1. baddeleyite (ZrO2), tungsten incorporated on the zirconium sublattice: r²SCAN (remark: the spin is unsure) no. of unpaired e⁻ (charge -4) 0.0
2. Dy2O3 (Ia-3), interstitial Ru: r²SCAN (remark: the spin is unsure; a lower state may be missing; 4f moments left out) no. of unpaired e⁻ (charge -2) 0.0, Ru local moment for q = +5 (PAW sphere) 1.92 Bohr magnetons, Ru local moment for q = +4 (PAW sphere) 1.40 Bohr magnetons, Ru local moment for q = +3 (PAW sphere) 0.82 Bohr magnetons, Ru local moment for q = +1 (PAW sphere) 0.84 Bohr magnetons, Ru local moment for q = 0 (PAW sphere) 1.75 Bohr magnetons
3. ordered Mg0.75Cd0.25Te (P-43m), hafnium incorporated on the magnesium sublattice, alloy with ordered site occupancies: r²SCAN+rVV10 (remark: the spin is unsure) no. of unpaired e⁻ (charge +2) 0.0, no. of unpaired e⁻ (charge +1) 1, no. of unpaired e⁻ (charge -1) 1, Hf local moment for q = +1 (PAW sphere) 0.61 Bohr magnetons, Hf local moment for q = -1 (PAW sphere) 0.62 Bohr magnetons
4. cubic Sc2O3 (Ia-3), beryllium incorporated on the scandium sublattice, 24d site, 6-fold O coordination, mean distance 2.12 Å: r²SCAN no. of unpaired e⁻ (charge +3) 0.0, no. of unpaired e⁻ (charge +2) 1, no. of unpaired e⁻ (charge +1) 0.0, no. of unpaired e⁻ (charge 0) 1, no. of unpaired e⁻ (charge -1) 0.0, Be local moment for q = +2 (PAW sphere) 0.00 Bohr magnetons
5. B-Ta2O5 (C2/c), boron incorporated on the oxygen sublattice, Wyckoff position 8f, coordinated by 2 Ta at 1.92 Å on average: r²SCAN (remark: the spin is unsure) no. of unpaired e⁻ (charge +5) 0.0, no. of unpaired e⁻ (charge +3) 0.0, no. of unpaired e⁻ (charge 0) 1, no. of unpaired e⁻ (charge -2) 1, no. of unpaired e⁻ (charge -3) 0.0, B local moment for q = -2 (PAW sphere) 0.01 Bohr magnetons
6. ordered Ga0.875Al0.125As (F-43m), tantalum incorporated on the aluminum sublattice, alloy with ordered site occupancies: r²SCAN (remark: the spin is unsure) no. of unpaired e⁻ (charge +2) 0.0, no. of unpaired e⁻ (charge +1) 1, no. of unpaired e⁻ (charge 0) 2, Ta local moment for q = +1 (PAW sphere) 0.63 Bohr magnetons, Ta local moment for q = 0 (PAW sphere) 1.14 Bohr magnetons
7. rock-salt PbS, rhodium incorporated on the lead sublattice: r²SCAN+rVV10 (remark: the spin is unsure) no. of unpaired e⁻ (charge +1) 0.0, no. of unpaired e⁻ (charge 0) 1, no. of unpaired e⁻ (charge -2) 1, no. of unpaired e⁻ (charge -3) 0.0, Rh local moment for q = 0 (PAW sphere) 0.76 Bohr magnetons, Rh local moment for q = -2 (PAW sphere) 0.70 Bohr magnetons
8. Al7BN8 (Cm), ruthenium incorporated on the aluminum sublattice, ordered-alloy cell, site 4b, N coordination number 4, mean interatomic distance to these N atoms 1.90 Å: r²SCAN (remark: the spin is unsure) no. of unpaired e⁻ (charge +3) 2, no. of unpaired e⁻ (charge +2) 1, no. of unpaired e⁻ (charge +1) 0.0, no. of unpaired e⁻ (charge 0) 1, no. of unpaired e⁻ (charge -1) 2, Ru local moment for q = +3 (PAW sphere) 1.12 Bohr magnetons
9. tetragonal TiPbO3 (P4mm), palladium incorporated on the lead sublattice: r²SCAN (remark: the spin is unsure) no. of unpaired e⁻ (charge +1) 1, no. of unpaired e⁻ (charge 0) 0.0, no. of unpaired e⁻ (charge -2) 0.0
10. Al5Y3O12 garnet, scandium incorporated on the yttrium sublattice: r²SCAN no. of unpaired e⁻ (charge +1) 1, no. of unpaired e⁻ (charge 0) 0.0, no. of unpaired e⁻ (charge -1) 1, Sc local moment for q = -1 (PAW sphere) 0.51 Bohr magnetons
11. Si2CN4 (Aea2), interstitial molybdenum atom: r²SCAN (remark: the spin is unsure; a lower state may be missing) no. of unpaired e⁻ (charge -3) 1, no. of unpaired e⁻ (charge -4) 2, Mo local moment for q = +3 (PAW sphere) 2.58 Bohr magnetons, Mo local moment for q = +1 (PAW sphere) 0.77 Bohr magnetons, Mo local moment for q = -1 (PAW sphere) 0.87 Bohr magnetons, Mo local moment for q = -2 (PAW sphere) 1.59 Bohr magnetons
12. MgZnO2 (Pmc21), Pb on Mg's site, an ordered alloy: r²SCAN no. of unpaired e⁻ (charge +2) 0.0, no. of unpaired e⁻ (charge +1) 1, no. of unpaired e⁻ (charge 0) 0.0, Pb local moment for q = +1 (PAW sphere) 0.15 Bohr magnetons
13. ordered In0.5Al0.5P (P-4m2), molybdenum incorporated on the indium sublattice: r²SCAN (remark: the spin is unsure) no. of unpaired e⁻ (charge +1) 2, Mo local moment for q = +1 (PAW sphere) 1.60 Bohr magnetons
14. ordered Mg0.125Zn0.875Se (F-43m), interstitial boron atom, alloy with ordered site occupancies: r²SCAN (remark: the spin is unsure; a lower state may be missing; the guest may have taken a host atom's site) no. of unpaired e⁻ (charge +3) 0.0
15. ordered Hf0.5Zr0.5O2 (Cmmm), interstitial palladium atom: r²SCAN (remark: the spin is unsure; a lower state may be missing) no. of unpaired e⁻ (charge +4) 0.0, no. of unpaired e⁻ (charge +3) 1, no. of unpaired e⁻ (charge +2) 0.0, no. of unpaired e⁻ (charge +1) 1, no. of unpaired e⁻ (charge 0) 0.0, no. of unpaired e⁻ (charge -2) 0.0